PBE+D4 gives calcium disulphide in I4/mmm, tetragonal a conduction-band effective mass of 0.70 m_e.
PBE+D3(BJ) predicts that Zn3SSe2 in P3m1, trigonal (uniaxial strain ε = +1% along [1-100]) has a conduction-band effective mass of 0.13 m_e.
revPBE gives TaGaC2 in P63mc, hexagonal a conduction-band effective mass of 0.60 m_e.
r2SCAN predicts that a sheet of Sn2BiPCl2 has a conduction-band effective mass of 0.11 m_e.
LDA gives Al2InSc3N6 in Cm, monoclinic (under biaxial strain of -1.5% in the (001) plane) a conduction-band effective mass of 0.47 m_e.
r2SCAN predicts that Sr2BiTaO6 in Pmm2 (remark: doubtful) has a conduction-band effective mass of 2.22 m_e.
PBE gives AlGaO3 in Cm, monoclinic (under biaxial strain of +0.5% in the (001) plane) a conduction-band effective mass of 0.31 m_e.
LDA gives h-boron nitride in P63/mmc, hexagonal a conduction-band effective mass of 0.51 m_e.